hydroxylated α-Al2O3(0001) (15.3 bridging OH/nm²), ordered monolayer of the silanetriol C6H8O3Si (O-H* + R-Si(OH)3 → O-Si(OH)2R* + H2O, R = phenyl), 3.41 molecules per nm², 2 per cell; rev-vdW-DF2 (remark: the silanes aren't cross-linked); average number of bonds to the surface: 1 per molecule; average Si–O bond length (molecule–surface): 1.65 Å
bare TiN(100) surface, ordered monolayer of the thiol C6H6S (R-SH → RS* + ½ H2, R = phenyl), 4.48 molecules per nm², 2 per cell; rev-vdW-DF2; average number of bonds to the surface: 2 per molecule; average S–Ti bond length (molecule–surface): 2.61 Å
bare Cu2O(111) surface, ordered monolayer of the sulfonic acid C6H6O3S (R-SO3H → RSO3* + H*, R = phenyl, H* on a surface anion), 3.23 molecules per nm², 1 per cell; rev-vdW-DF2 (remark: a non-stoichiometric surface may be more stable; includes a rearrangement of the surface); average number of bonds to the surface: 1 per molecule; O_ads–Cu_surf bond distance: 1.86 Å
OH/NH-terminated β-Si3N4(0001) (6.0 and 6.0 nm⁻², respectively), ordered monolayer of the silanetriol C2H8O3Si (O-H* + R-Si(OH)3 → O-Si(OH)2R* + H2O, R = ethyl), 2 molecules per nm², 1 per cell; rev-vdW-DF2 (remark: the silanes aren't cross-linked); average number of bonds to the surface: 1 per molecule; Si_ads–O_surf bond distance: 1.66 Å
(111) face of bare copper, ordered monolayer of the amine C6H7N (R-NH2 → RNH2*, R = phenyl), 3.64 molecules per nm², 1 per cell; rev-vdW-DF2; average number of bonds to the surface: 1 per molecule; N_ads–Cu_surf bond distance: 2.25 Å
adsorbate-free monoclinic HfO2(-111) surface, ordered monolayer of the phosphonic acid C12H11O3P (R-PO(OH)2 → RPO3H* + H*, R = biphenyl-4-yl, H* on a surface anion), 2.29 molecules per nm², 1 per cell; rev-vdW-DF2; average number of bonds to the surface: 2 per molecule; average O–Hf bond length (molecule–surface): 2.12 Å
adsorbate-free monoclinic WO3(001) surface, ordered monolayer of the carboxylic acid C3H6O2 (R-COOH → RCOO* + H*, R = ethyl, H* on a surface anion), 1.84 molecules per nm², 1 per cell; rev-vdW-DF2 (remark: protons moved, so the layer isn't quite the equation's product); average number of bonds to the surface: 1 per molecule; O_ads–W_surf bond distance: 2.19 Å
hydroxylated α-quartz SiO2(0001) (9.7 geminal silanols/nm²), ordered monolayer of the aminosilane C10H17NSi (O-H* + R-SiMe2(NMe2) → O-SiMe2R* + HNMe2, R = phenyl), 1.95 molecules per nm², 2 per cell; rev-vdW-DF2; average number of bonds to the surface: 1 per molecule; average Si–O bond length (molecule–surface): 1.69 Å
H-terminated Si(111) (one H per surface Si atom), ordered monolayer of the alkyne C8H6 (Si-H* + R-C≡CH → Si-CH=CHR*, R = phenyl), 3.13 molecules per nm², 2 per cell; rev-vdW-DF2; average number of bonds to the surface: 1 per molecule; average C–Si bond length (molecule–surface): 1.87 Å
(110) face of bare tungsten, ordered monolayer of the sulfonic acid C6H6O3S (R-SO3H → RSO3* + ½ H2, R = phenyl), 4.72 molecules per nm², 2 per cell; rev-vdW-DF2; average number of bonds to the surface: 3 per molecule; average O–W bond length (molecule–surface): 2.23 Å
bare Ru(0001), ordered monolayer of the phosphonic acid C6H7O3P (R-PO(OH)2 → RPO3H* + ½ H2, R = phenyl), 3.97 molecules per nm², 2 per cell; rev-vdW-DF2; average number of bonds to the surface: 3 per molecule; average O–Ru bond length (molecule–surface): 2.23 Å
(110) face of bare molybdenum, ordered monolayer of the phosphonic acid C12H11O3P (R-PO(OH)2 → RPO3H* + ½ H2, R = biphenyl-4-yl), 4.77 molecules per nm², 2 per cell; rev-vdW-DF2; average number of bonds to the surface: 3 per molecule; average O–Mo bond length (molecule–surface): 2.25 Å